- RuVO4 (P21/c, monoclinic), under biaxial strain of +2% in the (001) plane, other dimensions fixed: GGA-PBEsol mean distance to the nearest neighbour 1.952 Å, shortest distance from Ru to its first shell of neighbours 1.996 Å, longest distance from Ru to its first shell of neighbours 2.024 Å
- Sb2SeTe2 (R3m), +1% uniaxial strain along [1-100], other dimensions held: PBE+D3(BJ) mean distance to the nearest neighbour 2.957 Å, shortest distance from Te to its first shell of neighbours 2.989 Å, longest distance from Te to its first shell of neighbours 3.187 Å
- ordered CuIn0.5Ga0.5O2 (P-3m1, trigonal), strained +2.25% in shear between [1-100] and [0001]: GGA-PBEsol mean distance to the nearest neighbour 1.899 Å, shortest distance from Ga to its first shell of neighbours 2.046 Å, longest distance from Ga to its first shell of neighbours 2.049 Å
- Al2Se2Te, 2D sheet: GGA-PBE mean distance to the nearest neighbour 2.617 Å, height between the outermost atoms 6.217 Å, lattice constant a 3.786 Å, mean distance from the Al site to its 6 nearest neighbours 2.689 Å
- ordered Ga0.5Al0.5N (P3m1, trigonal), under biaxial strain of +3% in the (0001) plane, other dimensions fixed: GGA-PBE mean distance to the nearest neighbour 1.957 Å, shortest distance from Al to its first shell of neighbours 1.925 Å, longest distance from Al to its first shell of neighbours 1.970 Å
- MoRu2Ni2Al4 (P3m1, trigonal), lattice fixed to that of MoRu2Pt2Al4: r²SCAN mean distance to the nearest neighbour 2.477 Å, mean distance from the Ni site to its 8 nearest neighbours 2.531 Å
- TlNiSb2 (P-4m2, tetragonal), lattice fixed to that of TlAlSb2: GGA-PBEsol mean distance to the nearest neighbour 2.632 Å, mean distance from the Ni site to its 4 nearest neighbours 2.433 Å
- A15 Nb3Au, +4.5% uniaxial deformation along [110], cell otherwise fixed: GGA-PBEsol mean distance to the nearest neighbour 2.688 Å, shortest distance from Nb to its first shell of neighbours 2.585 Å, longest distance from Nb to its first shell of neighbours 3.301 Å
- Li2HfWO6 (R3, rhombohedral), lattice fixed to that of Li2TiWO6: GGA-PBE mean distance to the nearest neighbour 1.923 Å, mean distance from the Hf site to its 3 nearest neighbours 1.996 Å
- double perovskite Cs2AgSbCl6 (Fm-3m), -3% uniaxial strain along [001], other dimensions held: GGA-PBE mean distance to the nearest neighbour 2.871 Å, shortest distance from Sb to its first shell of neighbours 2.647 Å, longest distance from Sb to its first shell of neighbours 2.668 Å
- ordered LiCl0.5Br0.5 (P3m1, trigonal), under biaxial strain of +2% in the (0001) plane, other dimensions fixed: GGA-PBEsol mean distance to the nearest neighbour 2.419 Å, shortest distance from Cl to its first shell of neighbours 2.363 Å, longest distance from Cl to its first shell of neighbours 2.440 Å
- tetragonal WSi2, +2.4% uniaxial deformation along [110], cell otherwise fixed: GGA-PBEsol mean distance to the nearest neighbour 2.593 Å, shortest distance from Si to its first shell of neighbours 2.585 Å, longest distance from Si to its first shell of neighbours 2.672 Å